Relaxed structures from a DFT study of these cases:
- (cyclopentadienyl)tris(dimethylamido)hafnium adsorbed on a full inhibitor layer of butanoic acid (bound by nPrCOOH → C4H7O2* + ½ H2; 6.1 per nm²) on bare Cu(111)
- the reaction HfCp(NMe2)3 → Hf(C5H5)(NMe2)2* + NMe2* (HfCp(NMe2)3 = (cyclopentadienyl)tris(dimethylamido)hafnium) at a full inhibitor layer of butanoic acid (bound by nPrCOOH → C4H7O2* + ½ H2; 6.1 per nm²) on bare Cu(111)
- the reaction HfCp(NMe2)3 → C11H22HfN3* + H* (by C-H scission; HfCp(NMe2)3 = (cyclopentadienyl)tris(dimethylamido)hafnium) at a full inhibitor layer of butanoic acid (bound by nPrCOOH → C4H7O2* + ½ H2; 6.1 per nm²) on bare Cu(111)
- the reaction [C4H7O2]* + HfCp(NMe2)3 → NMe2* + [C4H7O2]Hf(C5H5)(NMe2)2* (HfCp(NMe2)3 = (cyclopentadienyl)tris(dimethylamido)hafnium) at a full inhibitor layer of butanoic acid (bound by nPrCOOH → C4H7O2* + ½ H2; 6.1 per nm²) on bare Cu(111)
- (cyclopentadienyl)tris(dimethylamido)hafnium adsorbed on a full inhibitor layer of butanoic acid (bound by nPrCOOH → C4H7O2* + ½ H2; 6.1 per nm²), less one molecule per cell, on bare Cu(111)
- the reaction HfCp(NMe2)3 → C11H22HfN3* + H* (by C-H scission; HfCp(NMe2)3 = (cyclopentadienyl)tris(dimethylamido)hafnium) at a full inhibitor layer of butanoic acid (bound by nPrCOOH → C4H7O2* + ½ H2; 6.1 per nm²), less one molecule per cell, on bare Cu(111)
- the reaction HfCp(NMe2)3 → Hf(C5H5)(NMe2)2* + NMe2* (HfCp(NMe2)3 = (cyclopentadienyl)tris(dimethylamido)hafnium) at a full inhibitor layer of butanoic acid (bound by nPrCOOH → C4H7O2* + ½ H2; 6.1 per nm²), less one molecule per cell, on bare Cu(111)
- the reaction [C4H7O2]* + HfCp(NMe2)3 → NMe2* + [C4H7O2]Hf(C5H5)(NMe2)2* (HfCp(NMe2)3 = (cyclopentadienyl)tris(dimethylamido)hafnium) at a full inhibitor layer of butanoic acid (bound by nPrCOOH → C4H7O2* + ½ H2; 6.1 per nm²), less one molecule per cell, on bare Cu(111)

They can include metastable forms and reference structures, such as a clean host or a free molecule. Learned potentials proposed many of the starting structures, and made any amorphous part.

A slab (C43Cu108H79HfN3O16, net moment 0.7 μB), relaxed in r2SCAN+rVV10 with the first 54 atoms held:
250
Lattice="13.0813 0 0 -6.5407 11.3288 0 0 0 32.5" pbc="T T F"
Cu 2.907 0 6
Cu 7.267 0 6
Cu 11.628 0 6
Cu 0.727 1.259 6
Cu 5.087 1.259 6
Cu 9.448 1.259 6
Cu -1.454 2.518 6
Cu 2.907 2.518 6
Cu 7.267 2.518 6
Cu 0.727 3.776 6
Cu 5.087 3.776 6
Cu 9.448 3.776 6
Cu -1.454 5.035 6
Cu 2.907 5.035 6
Cu 7.267 5.035 6
Cu -3.634 6.294 6
Cu 0.727 6.294 6
Cu 5.087 6.294 6
Cu -1.454 7.553 6
Cu 2.907 7.553 6
Cu 7.267 7.553 6
Cu -3.634 8.811 6
Cu 0.727 8.811 6
Cu 5.087 8.811 6
Cu -5.814 10.07 6
Cu -1.453 10.07 6
Cu 2.907 10.07 6
Cu 1.454 0 8.056
Cu 5.814 0 8.056
Cu 10.174 0 8.056
Cu -0.727 1.259 8.056
Cu 3.634 1.259 8.056
Cu 7.994 1.259 8.056
Cu 1.454 2.518 8.056
Cu 5.814 2.518 8.056
Cu 10.174 2.518 8.056
Cu -0.727 3.776 8.056
Cu 3.634 3.776 8.056
Cu 7.994 3.776 8.056
Cu -2.907 5.035 8.056
Cu 1.454 5.035 8.056
Cu 5.814 5.035 8.056
Cu -0.727 6.294 8.056
Cu 3.634 6.294 8.056
Cu 7.994 6.294 8.056
Cu -2.907 7.553 8.056
Cu 1.454 7.553 8.056
Cu 5.814 7.553 8.056
Cu -5.087 8.811 8.056
Cu -0.727 8.811 8.056
Cu 3.634 8.811 8.056
Cu -2.907 10.07 8.056
Cu 1.454 10.07 8.056
Cu 5.814 10.07 8.056
Cu -0.013 2.508 10.033
Cu 6.514 1.229 10.118
Cu 10.863 1.246 10.108
Cu 2.168 1.26 10.088
Cu 8.717 2.512 10.1
Cu 2.173 3.76 10.119
Cu 6.52 3.779 10.117
Cu 10.891 3.754 10.082
Cu -0.017 5.026 10.114
Cu 4.343 4.993 10.117
Cu 8.693 5.031 10.148
Cu -2.202 6.279 10.108
Cu 2.174 6.289 10.15
Cu 6.54 6.27 10.102
Cu 0.004 7.519 10.096
Cu 4.341 7.533 10.117
Cu -2.207 8.794 10.077
Cu 2.193 8.791 10.112
Cu 6.536 8.806 10.092
Cu -4.381 10.046 10.121
Cu 4.358 10.038 10.098
Cu 0.009 10.056 10.088
Cu -2.176 11.305 10.087
Cu 2.175 11.311 10.13
Cu 6.54 11.315 10.093
Cu 4.354 2.501 10.152
Cu 8.715 7.547 10.153
Cu -3.65 11.324 12.048
Cu 0.688 1.274 12.12
Cu 7.26 2.497 12.053
Cu 11.653 2.461 12.106
Cu 0.667 3.732 12.097
Cu 9.44 3.757 12.116
Cu -1.501 5.006 12.115
Cu 2.901 5.001 12.139
Cu 5.064 6.24 12.063
Cu -1.456 7.516 12.07
Cu 7.241 7.535 12.107
Cu 0.771 8.767 12.065
Cu 5.116 8.796 12.116
Cu -1.448 10.032 12.059
Cu 2.939 10.053 12.139
Cu 0.729 11.29 12.148
Cu 5.068 11.322 12.076
Cu 5.071 1.197 12.191
Cu 9.446 1.28 12.196
Cu 2.868 2.492 12.165
Cu 5.101 3.725 12.216
Cu 7.25 5.024 12.24
Cu 0.685 6.237 12.197
Cu -3.657 6.349 12.194
Cu 2.905 7.534 12.238
Cu -3.673 8.857 12.21
Cu -5.838 10.152 12.184
H -0.03 2.514 13.103
O -1.111 8.789 13.713
O 10.515 4.217 13.849
O 6.038 8.112 13.843
O 4.386 0.669 14.025
O 7.337 0.025 14.108
O 9.018 1.52 14.136
O 2.656 2.096 14.103
O 2.769 4.971 14.072
O 0.675 5.779 14.146
O 3.391 10.014 14.06
O 5.346 3.539 14.182
O -3.442 6.241 14.203
O 2.97 7.818 14.242
O -3.267 9.039 14.228
O 7.117 10.034 14.235
O 7.098 4.94 14.252
C 3.443 1.269 14.628
C 10.044 5.131 14.613
C -2.083 8.828 14.556
C 6.766 8.886 14.576
C 8.155 0.783 14.693
C 1.716 5.283 14.678
C 3.292 8.935 14.714
C 6.25 4.175 14.79
H 8.007 7.541 15.514
H 0.038 7.396 15.708
H 0.343 9.1 15.819
C 7.244 8.257 15.851
C -1.73 8.571 15.997
C 3.271 0.967 16.096
H -1.217 3.713 16.077
C 10.041 4.829 16.085
H 1.158 0.588 16.179
C 8.072 0.824 16.204
H 5.986 1.239 16.159
H 9.431 3.931 16.237
C 1.674 5.002 16.16
C 3.609 9.059 16.188
H 3.25 3.578 16.299
C 6.378 3.915 16.281
H 0.906 4.237 16.307
H -1 5.436 16.281
H 4.53 7.149 16.344
H -2.35 7.726 16.316
H 6.431 7.654 16.252
C -0.256 8.296 16.255
H 4.484 9.714 16.264
H -2.957 11.262 16.262
H 1.595 2.256 16.448
H 7.199 3.198 16.362
H 3.784 5.214 16.439
H -4.443 9.746 16.448
H -0.187 10.901 16.401
H 8.471 1.786 16.536
H 8.768 0.072 16.587
H 4.008 1.585 16.623
H 5.479 3.404 16.627
C -1.621 4.592 16.59
H 9.574 5.658 16.62
H -2.079 9.428 16.586
H 2.78 9.606 16.649
C 6.656 0.574 16.704
C 1.891 1.231 16.674
C 2.991 4.537 16.748
H 7.478 5.7 16.671
H 1.292 5.891 16.671
H 2.891 7.192 16.92
C 3.824 7.753 16.918
C -5.26 9.182 16.899
C 6.706 5.11 17.16
H 5.826 5.754 17.245
H 7.068 9.918 17.203
C 0.024 8.158 17.745
H 11.592 1.105 17.83
H -4.061 7.626 17.82
H 1.086 7.996 17.946
C -1.56 4.419 18.098
C -4.774 8.401 18.114
C 6.485 0.749 18.203
C 1.908 0.996 18.178
H -0.524 7.313 18.175
H 4.111 10.97 18.17
C 2.922 4.444 18.265
C 4.313 7.967 18.343
H -0.283 9.057 18.288
H 10.931 3.559 18.428
H -0.531 4.272 18.439
H 5.239 8.55 18.356
H -4.441 11.273 18.401
H 5.459 0.523 18.508
H 6.707 1.773 18.517
H 8.075 4.084 18.495
C 11.346 0.366 18.604
H 2.707 1.576 18.65
H 9.171 1.694 18.572
H 2.119 3.774 18.585
C 7.165 4.691 18.55
H -1.958 5.3 18.613
H 7.478 7.898 18.62
H 0.968 1.276 18.66
H 3.857 4.071 18.694
H 2.719 5.424 18.708
H 7.153 0.087 18.763
H -4.276 9.043 18.843
H 4.506 7.02 18.852
H 3.57 8.517 18.93
H 5.725 11.173 18.876
H 6.402 4.096 19.061
H 7.385 5.558 19.177
C 9.614 1.663 19.559
N 10.762 1.008 19.774
H 9.128 2.171 20.383
H -4.782 10.665 20.479
H -0.921 3.064 20.911
H 6.826 9.775 20.854
H 2.31 10.265 20.997
H 2.036 1.633 21.221
H 4.588 8.869 21.221
C -5.54 10.498 21.254
H -2.254 4.128 21.351
N 0.355 0.416 21.619
Hf 11.416 0.622 21.754
C -1.471 3.478 21.765
C 2.987 10.29 21.838
C 1.346 1.388 22.041
C 4.199 9.562 21.953
H -5.033 10.034 22.114
H -0.771 4.105 22.334
H 0.874 2.312 22.375
N 11.043 2.421 22.595
H 1.952 1.002 22.874
C 2.843 11.081 22.997
H 8.572 0.435 23.197
C 4.8 9.902 23.189
H 9.487 3.619 23.363
H 5.739 9.523 23.563
C 10.31 2.976 23.707
C 3.968 10.849 23.83
H 9.887 2.187 24.327
H 10.958 3.596 24.343
H 4.158 11.309 24.788

A slab (C43Cu108H79HfN3O16), relaxed in r2SCAN+rVV10 with the first 54 atoms held:
250
Lattice="13.0813 0 0 -6.5407 11.3288 0 0 0 32.5" pbc="T T F"
Cu 2.907 0 6
Cu 7.267 0 6
Cu 11.628 0 6
Cu 0.727 1.259 6
Cu 5.087 1.259 6
Cu 9.448 1.259 6
Cu -1.454 2.518 6
Cu 2.907 2.518 6
Cu 7.267 2.518 6
Cu 0.727 3.776 6
Cu 5.087 3.776 6
Cu 9.448 3.776 6
Cu -1.454 5.035 6
Cu 2.907 5.035 6
Cu 7.267 5.035 6
Cu -3.634 6.294 6
Cu 0.727 6.294 6
Cu 5.087 6.294 6
Cu -1.454 7.553 6
Cu 2.907 7.553 6
Cu 7.267 7.553 6
Cu -3.634 8.811 6
Cu 0.727 8.811 6
Cu 5.087 8.811 6
Cu -5.814 10.07 6
Cu -1.453 10.07 6
Cu 2.907 10.07 6
Cu 1.454 0 8.056
Cu 5.814 0 8.056
Cu 10.174 0 8.056
Cu -0.727 1.259 8.056
Cu 3.634 1.259 8.056
Cu 7.994 1.259 8.056
Cu 1.454 2.518 8.056
Cu 5.814 2.518 8.056
Cu 10.174 2.518 8.056
Cu -0.727 3.776 8.056
Cu 3.634 3.776 8.056
Cu 7.994 3.776 8.056
Cu -2.907 5.035 8.056
Cu 1.454 5.035 8.056
Cu 5.814 5.035 8.056
Cu -0.727 6.294 8.056
Cu 3.634 6.294 8.056
Cu 7.994 6.294 8.056
Cu -2.907 7.553 8.056
Cu 1.454 7.553 8.056
Cu 5.814 7.553 8.056
Cu -5.087 8.811 8.056
Cu -0.727 8.811 8.056
Cu 3.634 8.811 8.056
Cu -2.907 10.07 8.056
Cu 1.454 10.07 8.056
Cu 5.814 10.07 8.056
Cu 2.174 1.24 10.09
Cu 6.521 1.25 10.125
Cu 10.867 1.245 10.07
Cu -0.006 2.523 10.07
Cu 4.327 2.503 10.132
Cu 8.72 2.531 10.097
Cu -2.169 3.789 10.09
Cu 2.166 3.774 10.124
Cu 6.536 3.76 10.126
Cu -0.031 5.035 10.066
Cu 4.346 4.998 10.115
Cu 8.708 5.03 10.124
Cu -2.183 6.266 10.14
Cu 2.186 6.297 10.131
Cu 6.558 6.278 10.126
Cu -0.021 7.522 10.087
Cu 4.342 7.529 10.085
Cu -2.205 8.763 10.086
Cu 2.195 8.796 10.122
Cu 6.554 8.784 10.104
Cu 0.001 10.066 10.076
Cu 4.33 10.053 10.086
Cu -2.2 11.309 10.066
Cu 2.152 11.302 10.145
Cu 6.538 11.284 10.082
Cu 8.713 7.529 10.186
Cu -4.369 10.046 10.16
Cu 11.607 2.443 12.041
Cu 5.078 8.804 12.034
Cu -1.455 10.026 12.006
Cu 5.053 1.213 12.117
Cu 0.665 1.254 12.057
Cu 9.441 1.258 12.112
Cu 7.288 2.468 12.129
Cu 0.598 3.776 12.067
Cu 9.512 3.769 12.085
Cu 0.702 6.281 12.069
Cu 5.078 6.29 12.057
Cu -1.428 7.521 12.142
Cu 0.727 8.778 12.057
Cu -3.652 11.318 12.128
Cu 5.05 11.315 12.068
Cu 2.77 2.524 12.166
Cu 5.075 3.714 12.152
Cu 2.938 5.032 12.166
Cu 7.251 5.009 12.19
Cu -3.63 6.294 12.181
Cu 2.913 7.572 12.236
Cu 7.226 7.554 12.235
Cu -3.608 8.788 12.203
Cu 2.895 10.089 12.23
Cu 7.216 10.104 12.193
Cu 0.657 11.249 12.2
O 10.121 5.001 13.644
O 0.415 5.012 13.698
O 3.932 0.541 13.849
O 8.245 1.967 13.938
O 5.278 3.556 14.109
O 2.612 5.094 14.146
O -1.245 7.715 14.107
O -3.139 8.926 14.135
O 2.528 2.245 14.213
H 10.579 2.274 14.155
H -1 3.218 14.172
O 7.128 4.829 14.178
O 3.269 7.845 14.199
O 7.146 7.784 14.213
O 7.171 10.03 14.179
O 3.192 10.091 14.246
O 7.05 0.098 14.253
C 1.423 5.077 14.503
C 3.37 1.411 14.605
C 7.722 1.06 14.675
C 6.155 4.241 14.712
C -2.092 8.465 14.668
C 11.337 2.721 14.81
C 7.269 8.912 14.758
C 3.439 8.965 14.759
H 12.477 0.889 14.899
C 10.151 5.004 14.904
C 12.024 1.61 15.586
O -3.294 6.015 15.579
C 10.658 3.784 15.651
H 4.886 1.793 15.937
H -1.426 9.958 15.95
C 3.864 1.412 16.027
C 1.079 5.111 15.966
H 5.598 6.482 16.001
H 0.079 5.534 16.063
C -1.809 8.937 16.073
C 4.071 8.943 16.138
H 4.995 9.523 16.052
H 11.323 1.057 16.22
C 8 1.215 16.154
H -0.256 2.002 16.218
H 9.786 3.368 16.171
C 5.969 4.391 16.207
C 7.567 8.924 16.246
H -4.528 10.808 16.175
H 9.069 0.993 16.267
H 1.018 4.061 16.282
H 3.952 0.374 16.358
H 7.9 2.277 16.393
H -1.749 4.16 16.432
H 4.333 7.912 16.374
H 0.17 8.197 16.43
H -4.642 8.272 16.377
H 4.965 4.042 16.453
H 7.211 6.106 16.513
H 2.061 6.923 16.514
H 3.005 3.263 16.646
H 3.091 5.523 16.582
H -2.763 9.027 16.596
H 6.68 3.741 16.733
C 6.164 5.825 16.665
H -6.176 10.908 16.724
C 2.083 5.874 16.815
H -1.104 7.055 16.814
H 6.748 8.425 16.771
C -5.263 10.31 16.81
H 6.111 0.572 16.928
C -0.824 8.111 16.88
H 0.769 10.642 16.853
C 3.091 2.244 17.028
H 3.052 10.588 17.049
C 7.167 0.367 17.096
H 2.07 1.858 17.112
H 2.258 9.047 17.309
C 3.237 9.535 17.264
Cu 9.445 5.979 17.37
H 10.698 2.424 18.118
C 5.746 6.011 18.114
H 0.19 3.006 18.236
H 4.671 5.855 18.238
H 4.792 2.655 18.309
C 1.781 5.731 18.3
C -0.812 8.545 18.341
C -4.79 10.28 18.256
C 3.785 2.235 18.387
H -0.715 9.629 18.428
H -3.855 9.72 18.352
H 0.73 5.955 18.506
H 5.987 7.013 18.479
C 7.51 0.641 18.554
H 1.973 4.706 18.631
C 3.938 9.387 18.609
H 4.931 9.85 18.586
H -4.599 11.283 18.642
H 0.277 1.309 18.719
H 8.546 0.371 18.773
H 3.886 1.216 18.772
H 7.382 1.704 18.789
H 6.259 5.295 18.762
H -1.75 8.261 18.83
H 10.983 0.836 18.872
H 2.392 6.401 18.911
H 0.009 8.091 18.902
H 4.079 8.334 18.861
H -5.53 9.805 18.909
C 10.857 1.907 19.071
C 0.151 2.329 19.098
H 3.243 2.824 19.131
H 8.695 3.827 19.062
N 8.92 5.878 19.109
H 6.872 0.078 19.238
H -4.293 7.942 19.428
H 3.363 9.848 19.417
H 9.922 2.005 19.649
C 8.712 4.695 19.718
N -1.094 2.456 19.813
H 0.991 2.556 19.754
C 8.735 7.012 19.985
H 9.701 4.391 20.534
H 7.921 4.663 20.48
H 7.761 6.967 20.495
H 0.804 4.716 20.664
H -3.569 7.039 20.768
H -1.239 6.387 21.035
H 10.496 0.213 21.206
Hf 11.122 3.287 21.39
C 0.132 4.707 21.509
C -0.952 5.587 21.701
H 8.81 0.228 21.757
C 9.84 0.496 22.031
N 9.959 1.913 22.325
C 0.14 3.775 22.576
H 0.848 2.97 22.713
C -1.599 5.226 22.912
H 3.578 11.217 22.902
H 8.088 2.055 23.297
H -2.468 5.712 23.332
C 9.15 2.273 23.476
C -0.921 4.114 23.46
H 9.231 3.342 23.695
H 9.454 1.719 24.376
H -1.174 3.597 24.373
